First-principles data

In-Ga-Zn oxide (amorphous, 1:3:2 metal atomic ratio), Ga atom (bonded to 4 O; 3.80 Å from the defect) at an O vacancy holding two H (charge +2; as one H on metal and a hydroxyl; the missing O was bonded to 2 Ga and 2 Zn; nearest metals Zn at 1.5 Å, Ga at 1.9 Å, Zn at 2.2 Å, Ga at 2.3 Å and Ga at 3.3 Å) by r2SCAN (remark: such values missed their lab check; a learned potential made the glass) -> ⁷¹Ga C_Q -18.5 MHz, electric-field-gradient (EFG) asymmetry η 0.55
In-Ga-Zn oxide (amorphous, 1:2:1 metal atomic ratio), Ga atom (bonded to 4 O; 3.65 Å from the defect) at an O vacancy (charge +2; the missing O was bonded to 2 Ga and 1 Zn; nearest metals Ga at 1.9 Å, Zn at 2.3 Å, Ga at 2.6 Å, Zn at 3.2 Å and Zn at 3.2 Å) by LAK on r²SCAN geometries (remark: such values missed their lab check; a learned potential made the glass) -> ⁷¹Ga C_Q 35.3 MHz
In-Ga-O in the amorphous phase (In:Ga at. ratio 1:2), Ga atom (bonded to 4 O at 1.87 to 1.91 Å), defect-free, melt-quenched sample 5 by HSE06 on r²SCAN geometries (remark: such values missed their lab check; a learned potential made the glass) -> ⁷¹Ga C_Q 12.5 MHz
In-Ga-O in the amorphous phase (In:Ga at. ratio 1:5), Ga atom (bonded to 4 O at 1.80 to 1.87 Å), defect-free, melt-quenched sample 5 by r2SCAN (remark: such values missed their lab check; a learned potential made the glass) -> ⁷¹Ga C_Q -12.5 MHz, electric-field-gradient (EFG) asymmetry η 0.87
amorphous Ga2O3, Ga atom (bonded to 4 O; 2.65 Å from the defect) at an O vacancy with one H 3.0 Å away (charge -1; as H on metal; the missing O was bonded to 3 Ga; the metals nearest to the vacant site are Ga at 1.0 Å, Ga at 1.8 Å, Ga at 2.5 Å, Ga at 3.0 Å and Ga at 3.2 Å) by r2SCAN (remark: such values missed their lab check; a learned potential made the glass; metals trap two of the electrons; includes a lasting rearrangement of the glass) -> ⁷¹Ga C_Q 37.4 MHz, electric-field-gradient (EFG) asymmetry η 0.62
Ga-Zn-O in the amorphous phase (Ga:Zn at. ratio 5:1), Ga atom (bonded to 4 O; 3.37 Å from the defect) at interstitial H (charge -1; as H on metal; nearest metals Ga at 1.5 Å, Ga at 2.5 Å, Ga at 2.8 Å, Ga at 2.9 Å and Ga at 2.9 Å) by LAK on r²SCAN geometries (remark: such values missed their lab check; a learned potential made the glass; usually not the lowest form at this charge; includes a lasting rearrangement of the glass) -> ⁷¹Ga C_Q 19.9 MHz
In-Ga-Zn oxide (amorphous, 2:3:1 metal atomic ratio), Ga atom (bonded to 4 O at 1.82 to 1.91 Å) (the higher in coupling of 2 such), defect-free, melt-quenched sample 7 by HSE06 on r²SCAN geometries (remark: such values missed their lab check; a learned potential made the glass; the sign means little, as η is near 1) -> ⁷¹Ga C_Q 25.4 MHz
In-Ga-Zn oxide (amorphous, 3:2:1 metal atomic ratio), Ga atom (bonded to 6 O; 3.42 Å from the defect) at interstitial H (charge -1; as a hydroxyl; nearest metals In at 2.6 Å, In at 2.6 Å, Ga at 2.7 Å, In at 2.7 Å and Ga at 3.0 Å) by r2SCAN (remark: such values missed their lab check; a learned potential made the glass; it may ionize in a larger cell; metals trap two of the electrons, and in HSE06 such forms are almost never as stable as charge +1) -> ⁷¹Ga C_Q -15.5 MHz, electric-field-gradient (EFG) asymmetry η 0.46